DFT results

* hexagonal WMo2Ru3 (space group P-6m2, hexagonal): HSE06 calculated energy band gap 0.00 eV
* monoclinic K4ThO4(010) surface (space group C2/m, monoclinic), film thickness 3.7 Å: SevenNet-0 (machine-learned potential) surface energy per unit area 0.44 J/m²
* tetragonal Ti12AgIn3 (space group P4/mmm, tetragonal), In-site Cd (Cd_{In}) (site 2 of 2), 1 of 6 replaced: r2SCAN ΔE_sub 0.80 eV
* La2Rh3AuGa4 (space group P-4m2), neutral La vacancy, 30-atom cell: r2SCAN mean outward relaxation of the nearest neighbours around the defect -0.043 Å, largest displacement magnitude among host-lattice atoms 0.186 Å
* monoclinic SrSbS2I(010) surface (space group P2_1/m, monoclinic), film thickness 15.7 Å: TASK electron affinity (EA) 2.78 eV
* SrTiSb2 (space group R-3m): PET-OMAD-S (machine-learned potential) formation enthalpy -0.68 eV/atom
* tetragonal Sr2RhNi3Sb4 (space group P-4m2, tetragonal), neutral Ni vacancy (V_{Ni}) (4-fold site), calculated in a cell of 30 atoms: BEEF-vdW average DOS within approximately ±0.4 eV of the Fermi level 0.611 states/eV per atom
* trigonal FeCoNi2(11-20) surface (space group P-3m1, trigonal), film thickness 7.4 Å: optB88-vdW (remark: doubtful: it includes the strain energy of another functional's geometry) surface energy per unit area 2.75 J/m²
* P2S5 (space group C2/c), Cl substituting for S (site 2 of 3), 1 in 40: DD-r2SCANH calculated widest DOS gap near the Fermi level E_F 2.247 eV, calculated highest occupied to lowest unoccupied eigenvalue gap 2.247 eV, cell spin magnetic moment 1 μB, maximum site-projected spin moment 0.234 μB
* hexagonal YHg3(0001) surface (space group P6_3/mmc, hexagonal), film thickness 9.7 Å: r2SCAN+SOC work function φ 3.95 eV
* orthorhombic CaMgSb2(100) surface (space group Pmmn, orthorhombic), film thickness 8.7 Å: r2SCAN avg. NN distance r_NN 2.908 Å, z_max − z_min of the slab's atomic positions 6.779 Å, shortest interatomic distance 2.711 Å
* cubic ReSeTe (space group F-43m, cubic): HSE06 calculated E_g (direct) 1.124 eV
* cubic TaRu2Fe(110) surface (space group Fm-3m, cubic), film thickness 8.6 Å: vdW-DF2 work function φ 4.98 eV
* triclinic Y4AlGa3O12 (space group P-1, triclinic): HSE06 YGaO3–YAlO3 mixing energy (Pnma endmembers as reference) 4.148 meV atom⁻¹
* monoclinic FePdNi4(100) surface (space group C2/m, monoclinic), film thickness 11.3 Å: r2SCAN net spin moment 1.09 μB per atom
* tetragonal TaNi4Al5(110) surface (space group P4/mmm, tetragonal), film thickness 8.0 Å: SevenNet-l3i5 (machine-learned potential) surface energy per unit area 1.58 J/m²
* hexagonal BaNi4Ga6 (space group P-6m2, hexagonal), neutral Ga vacancy (V_{Ga}) (12-fold site), 33-atom cell, chemical potentials of the pure elements: r2SCAN defect formation energy 1.48 eV
* monoclinic Sr3CaY2O6 (space group Cm, monoclinic): HSE06 average DOS within approximately ±0.4 eV of the Fermi level 0.190 states/eV per atom, Ca2YO3–Sr2YO3 mixing energy (P-3m1 endmembers as reference) 10.08 meV atom⁻¹
* tetragonal Cs2AgPbCl6 (space group I4/m, tetragonal): HSE06 average DOS within approximately ±0.4 eV of the Fermi level 0.116 states/eV per atom
* monoclinic Zn3CdSSe2Te (space group Pm, monoclinic): TASK m_e* 0.19 m_0
* tetragonal CaGeN (space group P4/nmm, tetragonal): HSE06 average DOS within approximately ±0.4 eV of the Fermi level 0.139 states/eV per atom
* trigonal TaAlSi(0001) surface (space group P3_212, trigonal), film thickness 9.0 Å: PBEsol work function φ 4.10 eV
* rhombohedral TiTa5Ge3 (space group R3, rhombohedral): r2SCAN calculated energy band gap 0.00 eV
* triclinic MoVS3Se (space group P1, triclinic): r2SCAN+D3(BJ) unit cell dimension a 3.201 Å, cell length b 5.558 Å, c 12.61 Å